First-principles data

Formula & Space group & Method & Remark & Mixing energy relative to SnGeSe2 and SnGeTe2 in the Pmn21 structure [meV/atom] \\
\hline
monoclinic ordered Sn0.5Ge0.5Te0.5Se0.5 & Pm & r2SCAN+rVV10 & doubtful: it includes the strain energy of another functional's geometry & 14.19 \\